Calculated properties

crystal; symmetry; case; theory; remark; distance from the Br atom to its nearest neighbour, Al (charge +2) [Å]; displacement of the Br atom from the lattice site (charge +2) [Å]; distance from the Br atom to its nearest neighbour, Al (charge +1) [Å]; displacement of the Br atom from the lattice site (charge +1) [Å]; distance from the Br atom to its nearest neighbour, Al (charge 0) [Å]; displacement of the Br atom from the lattice site (charge 0) [Å]
GaAl3P4; P-43m; Br on P's site, an ordered alloy; r2SCAN; this charge state isn't settled; 2.65; 0.05; 2.57; 0.36; 2.56; 0.06